{"compound": "AuPt", "space_group": "R-3m, no. 166", "method": "DFT (PBE)", "Debye characteristic temperature from elastic data [K]": 200.3}
{"compound": "AlGaAs2", "space_group": "P3m1, no. 156", "method": "DFT (PBEsol)", "Debye characteristic temperature from elastic data [K]": 348.6}
{"compound": "GeSnS4", "space_group": "I-4", "method": "DFT (PBEsol)", "Debye characteristic temperature from elastic data [K]": 192.0}
{"compound": "Hf4CN3", "space_group": "Pm-3m, no. 221", "system": "under 7.5 GPa", "method": "DFT (PBEsol)", "remark": "doubtful", "Debye characteristic temperature from elastic data [K]": 553.6}
{"compound": "moissanite-6H (silicon carbide)", "measured": "Debye temperature 1200 K (6H, 300 K)", "method": "PBE+D3", "Debye characteristic temperature from elastic data [K]": 1150}
{"compound": "wurtzite InP", "space_group": "P63mc", "measured": "InP (F-43m): Debye temperature 425 K", "method": "DFT (PBE)", "Debye characteristic temperature from elastic data [K]": 289.8}
{"compound": "RbKH2", "space_group": "P4/mmm, no. 123", "method": "vdW-DF-C09", "Debye characteristic temperature from elastic data [K]": 263.0}
{"compound": "SnSi3CGe3", "space_group": "Pmm2", "method": "PET-OMAD-S (machine-learned potential)", "Debye characteristic temperature from elastic data [K]": 374.5}
{"compound": "Al2GaP2As", "space_group": "Imm2, no. 44", "method": "PET-OMat-S (machine-learned potential)", "Debye characteristic temperature from elastic data [K]": 434.1}
{"compound": "Al3P2As", "space_group": "Imm2, no. 44", "method": "PET-MAD-S 1.6 (machine-learned potential)", "Debye characteristic temperature from elastic data [K]": 475.4}
{"compound": "AlIn3P2As2", "space_group": "R3m, no. 160", "method": "DFT (PBE)", "Debye characteristic temperature from elastic data [K]": 289.7}
{"compound": "BiCuO2", "space_group": "P4mm, no. 99", "method": "PBE+D3(BJ)", "Debye characteristic temperature from elastic data [K]": 211.8}
{"compound": "TiSiO4", "space_group": "F-43m", "method": "DFT (PBE)", "Debye characteristic temperature from elastic data [K]": 455.7}
{"compound": "AgPtTa3W3", "space_group": "Pmmm, no. 47", "method": "DFT (PBEsol)", "Debye characteristic temperature from elastic data [K]": 273.3}
{"compound": "Mg4TeSe3", "space_group": "R3m", "method": "DFT (PBE)", "Debye characteristic temperature from elastic data [K]": 231.7}
{"compound": "Sn3Ge3Si4", "space_group": "Imm2", "method": "DFT-LDA", "Debye characteristic temperature from elastic data [K]": 348.6}
{"compound": "InGa2B3As2P4", "space_group": "P1", "method": "PET-MAD-S 1.6 (machine-learned potential)", "Debye characteristic temperature from elastic data [K]": 481.4}
{"compound": "MgCdHgS3", "space_group": "P3m1", "method": "DFT-LDA", "Debye characteristic temperature from elastic data [K]": 207.9}
{"compound": "rock-salt CrN", "space_group": "Fm-3m", "method": "DFT-LDA", "remark": "not the ground state", "Debye characteristic temperature from elastic data [K]": 687.2}
{"compound": "CuSbBr4", "space_group": "P2/m, no. 10", "method": "DFT-LDA", "Debye characteristic temperature from elastic data [K]": 156.8}
{"compound": "NaCaO2", "space_group": "P4/mmm, no. 123", "method": "SevenNet-0 (machine-learned potential)", "Debye characteristic temperature from elastic data [K]": 476.5}
{"compound": "ScGa2AlO6", "space_group": "R3", "method": "DFT (r2SCAN)", "Debye characteristic temperature from elastic data [K]": 687.1}
{"compound": "Zn5S2SeTe2", "space_group": "I-4m2", "method": "DFT-LDA", "Debye characteristic temperature from elastic data [K]": 263.6}
{"compound": "Mg3SSeTe", "space_group": "P3m1", "method": "DFT (PBEsol)", "Debye characteristic temperature from elastic data [K]": 232.3}